Computed values

We ran PET-OMat-S (machine-learned potential) on O₄TiV [P4̄2₁m, #113] (-1% uniaxial strain along [110]) and found that its average volume per atom is 10.4 Å^3/atom. When Fe₂Mo [P6₃/mmc, #194] is calculated with EAM (force field), the average volume per atom is 13.1 Å^3/atom. When CN₃Nb₄ [Pmm2, #25] (at 12 GPa) is calculated with DFT-LDA, the N(E) within ~0.2 eV of EF is 0.369 states/eV per atom. When Mo4SSeTe6 [Pm] (-1% uniaxial strain along [010]) is calculated with MACE-MPA-0+D3(BJ) (machine-learned potential), the average volume per atom is 23.1 Å^3/atom. We ran PBE+D3(BJ) on PtSe₄Zr [P2/m, #10] and found that its formation enthalpy is -0.76 eV per atom. We ran revPBE on HfN₄Nb₂Ta [P2/m, #10] (at 10 GPa) and found that its N(E) within ~0.2 eV of EF is 0.363 states/eV per atom. We ran DFT (PBEsol) on B2 CoFe and found that its net magnetic moment μ is 2.21 μB per atom. In the lab, it shows a saturation moment per atom of 2.5 μB (ordered CsCl type, 298 K, atomically ordered, approximate value). We ran DFT (PBEsol) on NiW₃ [Pm3̄m, #221] and found that its mass density is 17.57 g/cm^3, its average distance from each atom to its closest neighbor is 2.732 Å, its a-axis length is 3.864 Å and its mean bond length between the W site and its 12 nearest neighbours is 2.732 Å. We ran DFT (PBEsol) on rock-salt tin arsenide [Fm3̄m, #225] (+1.2% shear strain between [110] and [001]) (remark: doubtful: the k-mesh, or the interpolation on it, may be too coarse) and found that its strain energy per atom is 0.207 meV/atom and its shear stress is 0.287 GPa. We ran DFT (PBE) on a two-dimensional structure of CdCl₆Ti and found that its frequency of the lowest Γ-point optical mode (negative values denote imaginary frequencies) is 34.97 cm⁻¹. When WMoS2Te2 [P-6m2] is calculated with PBE+D3(BJ), the a-axis length is 3.308 Å, the c is 12.98 Å, the mass density is 8.087 g/cm^3 and the average distance from each atom to its closest neighbor is 2.567 Å. We ran MS2 on ordered Si₀.₅Ge₀.₅ [P6̄m2, #187] (-1.5% biaxial strain in the (10-10) plane) and found that its strain energy per atom is 6.339 meV/atom and its half-trace of the in-plane stress tensor (compression negative) is -3.243 GPa.